First-principles data

Formula	Case	Theory	Remark	Result
OH-terminated amorphous InGaZnO₄ (6.9 OH nm⁻²)	surface Zn atom (bonded to 3 O, and to Cl of the adsorbate; 0.9 Å below the adsorbate-free surface's top heavy atom) beside intact adsorbed TaCl5, areal coverage of 0.86 per square nanometer	HSE06 ΔSCF on r2SCAN+rVV10 geometries	its lab check passed, but had no case like this; one small patch, and a learned potential made the glass; the surface is metastable, as it has a lower form; at best metastable, as a reacted form is lower; a bond of the surface opens	binding energy offset of the zinc 2p3/2 photoemission peak from the substrate's own peak 0.46 eV
the gas-phase dissociative electron attachment e⁻ + WO2H2 → WO2H + H⁻	-	PBE0-D3(BJ)//ωB97X-D3(BJ)	not checked against measurements	thermodynamic energy threshold E_thr at 0 K 2.76 eV